Simulation summary

According to ωB97M-V//ωB97X-D3(BJ), gas-phase elimination of an atomic chlorine anion from FeCl2(CO)2⁻ to leave FeCl(CO)2 (remark: not checked against measurements; a ground state's spin is unsure) has a reaction energy for dissociation at 0 K of 2.25 eV.

At the r²SCAN ΔSCF level, an O atom (neighbours Ga at 1.94 Å (which has 5 O), Zn at 2.01 Å (4 O), In at 2.12 Å (5 O), In at 2.20 Å (5 O); 3.3 Å from the defect) at interstitial H (charge -1; as H on metal; nearest metals Zn at 1.6 Å, Zn at 1.7 Å, In at 3.2 Å, In at 3.4 Å and Zn at 3.4 Å) in amorphous InGaZnO4 of low density (5.53 g/cm³) (remark: not checked against measurements; a learned potential made the glass; usually not the lowest form at this charge; without the cell's charged background, about 0.2 eV higher per unit of positive charge) shows an O 1s XPS binding energy shift vs. the mean over O atoms in the defect-free film of -0.05 eV.

According to HSE06 on r²SCAN+rVV10 geometries, a free-standing (010) slab of polar orthorhombic (Pca21) Hf0.5Zr0.5O2 with 6 cation layers (polarization along c, alternating Hf/Zr cation planes, biaxially strained by -3%, bare surfaces) (remark: this method missed its lab check; the k-mesh can miss a band edge) has an IP (bulk VBM, average of both sides) of 8.71 eV.

According to HSE06-D3(BJ)//r²SCAN+rVV10 with a CCSD(T) cluster correction, the reaction Si-H* + TiCl4 → Si-TiCl3* + HCl (ligand exchange on a hydrogen-ended surface) on Si0.5Ge0.5(100)-(2×1) slab whose dimer atoms each carry one H (periodic surface cell, 1.22 nm²) (remark: not checked against measurements; one random arrangement of the alloy) has an adsorption energy prior to reaction, negative for binding of -0.56 eV, an E_rxn (separated products vs. separated reactants) of 0.80 eV, a product-complex energy relative to the separated reactants (products adsorbed, not yet desorbed) of 0.63 eV and a desorption energy of the gaseous product of 0.17 eV.

At the rev-vdW-DF2//r²SCAN+rVV10 level, the etch step (*O)3SiH + HF(g) + H2O(g) → (*O)2SiHF + *OH + H2O(g) (HF breaking the Si-O back bond, with H2O as the proton's relay) on α-cristobalite SiO2(101) surface with 4.9 single silanols/nm² (supercell cross-section 1.63 nm²) (remark: r2SCAN+rVV10 missed its lab check on barriers) shows an E(TS) − E(adsorbed reactants) of 1.13 eV, an energy of the transition state with respect to the infinitely separated reactants of -0.16 eV and a reverse barrier height measured from the adsorbed product state of 0.21 eV.

At the GGA-PBEsol level, 5-atom Ru cluster on the Cu(111) surface (most stable configuration found, no reaction with the surface) (remark: the same calculation in r2SCAN+rVV10 missed its lab check; its magnetic state differs between methods) shows an average adatom–adatom binding energy per atom of the cluster, isolated-adatom reference (positive = attractive) of 1.81 eV, an adatom detachment energy (one atom, final state an isolated adatom) of 1.70 eV, an E_form per atom (vs. bulk metal) of 2.09 eV, an energy released per atom on forming the adsorbed cluster from free gas-phase atoms (positive if exothermic) of 5.68 eV and an E_frag (3 + 2 atoms, fragments adsorbed) of 2.63 eV.

At the r²SCAN + defect scattering theory level, off-center O on Co's site in cubic cobalt silicide CoSi (#198) (remark: not checked against measurements; only the initial slope, as a whole at.% may add far less; may not be converged with the cell's size; it's magnetic in only some functionals) shows a residual resistivity increase per at.% of defects, dilute limit of 1020 μΩ cm per at.%.

At the r²SCAN level, P solute atom in the Σ7 (321)/[-111] symmetric tilt GB in face-centred cubic Rh (Γ = 1/0.81 atoms/nm²) (remark: not checked against measurements; the host has moments that may be an artifact) shows an energy change on moving the solute from a substitutional site in bulk Rh to its most stable site on either fracture surface of -2.56 eV.

At the r²SCAN on r²SCAN+rVV10 geometries level, a C atom (bonded to 3 H and C) of intact adsorbed acetic acid on a-HfO2 functionalized with OH at 6.7 groups/nm² (at a coverage of 0.84/nm²) (remark: one small patch, and a learned potential made the glass) shows a ground-state q_Bader(C) of 0.07 e, an atoms-in-molecules (AIM) charge on C with the core vacancy present and its charge counted of -1.11 e and a core-hole-induced increase in the adsorbate's Bader electron count (overestimates CT) of 0.11.

At the optB88-vdW//rev-vdW-DF2 level, SiFI on Si-terminated TaSi2(10-12) (remark: the same calculation in rev-vdW-DF2 missed its lab check) shows an E_f (vs. HF(g), SiH4(g), HI(g), H2(g)) of -2.50 eV.

According to rev-vdW-DF2, the surface reaction RuO3_ads → RuO2_ads + O_ads on Ru(0001) with 7.9 × 10¹⁴ cm⁻² of preadsorbed CO (cell cross-section 1.02 nm^2) has a breaking Ru-O bond distance at the TS of 2.22 angstrom, a ν‡ (magnitude of the imaginary frequency, fixed slab) of 195 1/cm, a net charge on the adsorbate at the saddle point (Bader partitioning) of -0.97 e and a ZPE correction to the forward barrier of -0.04 eV.

At the r²SCAN level, an additional C atom in a-Ta2N (in one cell, at the most stable site, with nearby atoms Ta 2.12, Ta 2.16, Ta 2.18, Ta 2.20, Ta 2.27, Ta 2.42 Å away) (remark: a learned potential made the glass) shows a C vibrational frequency (frozen host, lowest of three modes) of 474 1/cm, a frequency of the second-lowest of the three carbon vibrational modes with the host held fixed of 650 1/cm and a highest of the three normal-mode frequencies of carbon in a rigid host of 692 1/cm.